{"formula": "Ti(NMe2)4 adsorbed on bare Cu(111)", "case": "coverage 0.67 per nm², intact", "xc": "rev-vdW-DF2", "remark": "the same calculation in r2SCAN+rVV10 missed its lab check", "E_slab+ads − E_slab − E_ads,free [eV]": -1.13}
{"formula": "Y/Ta co-doped tetragonal ZrO2 (P42/nmc) with 6.25% Y and 6.25% Ta on the cation sites", "case": "clamped to the polar phase's (001) plane at 0% biaxial strain, in its own lowest orientation, one quasi-random Zr28Y2Ta2O64 cell", "xc": "GGA-PBEsol", "remark": "not checked against measurements", "shortest axis of the pseudocubic unit cell [Å]": 5.059, "intermediate pseudocubic lattice parameter [Å]": 5.075, "longest pseudocubic axis [Å]": 5.260}
{"formula": "reaction Cu(hfac)2(g) + 8/3 Al(CH3)3(g) → CuAl2(s) + 2/3 Al(hfac)(CH3)2(g) + 4/3 CF2CCHCCF(g) + 8/3 CO(g) + 4 CH4(g) + 4 HF(g)", "case": "hfac: hexafluoroacetylacetonate", "xc": "ωB97M(2) with measured sublimation enthalpies and rev-vdW-DF2's formation energy of the solid", "remark": "the same calculation in ωB97M-V missed its lab check", "ΔrH(298 K) [eV]": 3.20}
{"formula": "monoclinic (P21/c) HfO2 with C on 3.12% of the cation sites", "case": "stress-free, one quasi-random Hf31CO64 cell", "xc": "r²SCAN", "remark": "not checked against measurements", "average high-frequency dielectric constant ε∞": 4.47}
{"formula": "amorphous HfO2", "case": "one He atom, at one cell's lowest site, centred 2.57 Å from the nearest atom of the undisturbed glass, closest contact He to O 2.60 Å", "xc": "r²SCAN on r²SCAN+rVV10 geometries", "remark": "not checked against measurements; a learned potential made the glass", "ΔE_sol (free gas → dissolved state, negative if exothermic) [eV]": 0.14}
{"formula": "beta-silicon nitride", "case": "H in an interstitial position (H_{i}), charge -1, Cs symmetry, local vibrational mode: the 3rd highest of 3, a bend or wag of H across its bonds to Si and Si", "xc": "r²SCAN", "mode frequency (harmonic) [cm^-1]": 1467}
{"formula": "single Bi atom on defective monolayer h-BN (divacancy, free-standing)", "xc": "r²SCAN+rVV10", "remark": "not checked against measurements; leaving the opening costs more", "through-sheet diffusion barrier from where the atom lands [eV]": 2.66}
{"formula": "4H-silicon carbide", "sg": "P63mc", "case": "Si–N defect pair (Si_{C}–N_{i}), 4H polytype, charge +1, on the C site with 4 Si at 1.88 to 1.90 Å, atom: Si with 1 N at 1.68 Å, 1 C at 2.08 Å and 3 Si at 2.11 to 2.29 Å, part of the defect", "xc": "PBEsol ΔSCF on r²SCAN geometries", "remark": "such values missed their lab check; the frozen core may make Si's shifts 10 to 20% too large", "Si 2p XPS chemical shift vs. the mean of all silicon sites in the defect-free crystal [eV]": -0.42}